Formula & Method & Density of states within about 0.4 eV of the Fermi energy [states/eV per atom] \\
\hline
tetra-auricupride (CuAu) & OFR2 & 0.296 \\